First-principles data

According to PBEsol, a two-dimensional crystal of CrBr2Cl (remark: doubtful: the cell and its end members may not have kept one structure) has an E_mix (reference: CrCl3 and CrBr3 sheets of the same type) of 2.887 meV/atom.

According to SevenNet-l3i5 (machine-learned potential), a two-dimensional crystal of ordered CrBr2.5Cl0.5 (remark: doubtful: the cell and its end members may not have kept one structure) has an E_mix (reference: CrCl3 and CrBr3 sheets of the same type) of 4.993 meV/atom.